DFT results

DFT (r2SCAN) predicts that the Cl-Zn pair (Cl_O–Zn_Al) in α-aluminium oxide (energetically preferred configuration in each charge state) (remark: the supercell may bias an open shell's anisotropy; not checked against measurements) has a change in formation energy per unit tensile biaxial strain in the (001) plane for charge state +1 with the Fermi level at the valence band maximum of -353 meV/%, a rate of change of the formation energy with uniaxial-stress tensile strain along [100], q = +1, Fermi energy at the valence band edge, lowest value over orientations of -134 meV/% and an upper limit over orientations of the formation energy vs. tensile strain slope, uniaxial stress along [100], charge +1, Fermi energy at the valence band edge of -109 meV/%.

optB88-vdW//rev-vdW-DF2 gives the elementary step SiH3CH3* → CH3* + SiH3* over the Si termination of TaSi2(10-12) in the presence of preadsorbed bromine (7.9 atoms/nm²) (supercell area of 1.53 nm²) (remark: the same calculation in rev-vdW-DF2 missed its lab check on clean surfaces' barriers; the layer has a lower arrangement that the search missed; the surface itself rearranges; the layer rearranges into a higher form than its reference, and a lower one may exist; may include a further rebuilding of the surface) an E_TS − E(gas-phase reactant) of 3.73 eV.

r2SCAN + T-matrix and Boltzmann transport predicts that C at the In position in wurtzite indium(III) nitride (orientationally averaged, 1×10²⁰ cm⁻³ defects in the +1 charge state, C displaced from the lattice site on relaxation, without phonon–carrier scattering) (remark: this method missed its lab check on dopants that give free carriers) has a lattice thermal conductivity at 300 K with defect scattering from the mass difference only of 68.6 W/m·K.

r2SCAN on HSE06 geometries predicts that Mo on In's site in bixbyite In2O3 (space group Ia-3) (charge +1, spin 1, on the In site with 6 O at a mean 2.19 Å, about C2 symmetry, nucleus: In with 6 O at 2.11 to 2.24 Å, 3.85 Å from the atom with the most spin, mean of 2 alike) (remark: rough, as it's sensitive to the k-mesh; the isotropic part lacks core polarization) has an isotropic part of the ¹¹⁵In hyperfine interaction of 12.7 MHz and a ¹¹⁵In dipolar hyperfine coupling T (A∥ = A_iso + 2T) of 0.37 MHz.

DD-r2SCAN predicts that the C-Sn pair (C_O–Sn_Si) in alpha-quartz silicon dioxide (energetically preferred configuration in each charge state) (remark: the spin is unsure; not checked against measurements) has an Ω_rel at q = 0 of 23.3 Å3, a slope of the defect formation energy versus biaxial strain in the (001) plane (tensile positive) for charge state 0 of -88 meV/%, a dE_f/dε for uniaxial stress ∥ [100] (ε > 0 in tension, q = 0, min. over orientations) of -85 meV/% and a rate of change of the formation energy with uniaxial-stress tensile strain along [100], q = 0, highest value over orientations of -1 meV/%.

DFT (r2SCAN) gives an In atom (bonded to 6 O; 3.59 Å from the defect) at interstitial H (charge -1; as H on metal; nearest metals In at 1.9 Å, In at 1.9 Å, In at 3.2 Å, In at 3.2 Å and In at 3.5 Å) in a-InZnO (In:Zn = 5:1) (remark: such values missed their lab check, which had only other elements; a learned potential made the glass; usually not the lowest form at this charge; includes a lasting rearrangement of the glass) a QCC C_Q for In-115 of -258 MHz and an electric field gradient asymmetry parameter of 0.87.

transition-state theory with Eckart tunneling on PW6B95-D3(BJ)//ωB97X-D3(BJ) predicts that the gas-phase ligand-exchange reaction CrO2Cl2 + SiH(CH3)3 → CrH(O)2Cl + SiCl(CH3)3 (remark: not checked against measurements) has a log₁₀[k_∞(100 °C)/(cm³ molec⁻¹ s⁻¹)] of -24.5, a log₁₀[k_∞(200 °C)/(cm³ molec⁻¹ s⁻¹)] of -22.5, a log₁₀[k_∞(300 °C)/(cm³ molec⁻¹ s⁻¹)] of -21.1 and a log₁₀[k_∞(400 °C)/(cm³ molec⁻¹ s⁻¹)] of -20.2.

LAK on r2SCAN geometries gives an O atom (bonded to 1 In and 3 Zn; 2.73 Å from the defect) at an O vacancy holding one H (charge -1; as H on metal; the missing O was bonded to 1 Ga and 2 Zn; nearest metals Zn at 1.6 Å, Ga at 1.7 Å, Zn at 2.1 Å, Zn at 3.2 Å and Ga at 3.3 Å) in amorphous multicomponent oxide with In, Ga and Zn cations in a mole ratio of 1:1:2 (remark: such values missed their lab check; a learned potential made the glass; it may ionize in a larger cell; metals trap two of the electrons, and in HSE06 such forms are almost never as stable as charge +1) a ¹⁷O quadrupolar coupling constant C_Q of 3.23 MHz.

hybrid DFT (HSE06) predicts that a Ga dangling bond (backed by two As and one O) with Ge in place of the Ga near the interface of Al2O3 on Ga-terminated GaAs(001) (distance into GaAs from interface 1: 0.7 Å (upper cation-terminated (001) face of GaAs, Al2O3 overlayer)) (remark: one site in one model; a hybrid's energy for a metal is a doubtful reference; not checked against measurements) has a passivation reaction energy (negative if exothermic) exchanging atoms with Ge and α-Ga (Fermi level at mid-gap of GaAs) of 0.65 eV.

r2SCAN+rVV10 predicts that the removal of one surface atom as Rh(g) on rhodium (100) surface, bare before adsorption, with 0.9 × 10¹⁴ Cl atoms/cm² adsorbed (1.15 nm² supercell) (remark: not checked against measurements; an upper bound; its electronic state is in doubt) has a lowest removal energy found among the sites, with any ligands supplied by the surface of 6.30 eV.

PBEsol at r2SCAN's lattice gives B on C's site in 4H-SiC (space group P63mc) (4H polytype, charge +1, C3v symmetry, atom: the defect's B, with 4 Si as neighbours) (remark: may depend on the cell's size and k-points) an Einstein wavenumber ν̃_E in the stiffest direction with the remaining atoms held fixed of 754 1/cm.

TASK on r2SCAN+rVV10 geometries predicts that a shorted capacitor of polar (Pca21) Hf0.5Zr0.5O2 (111) between Ir(111) electrodes (6 cation planes thick, ordered alloy, fcc Ir strained to fit the film, abrupt single-domain model, polarization counted from cubic fluorite, with 1/2 F added for each outermost cation at its top interface, polarized away from the top interface) (remark: not checked against measurements) has a ΔΦ_Bn (top interface, vs. stoichiometric interface) of 0.23 eV.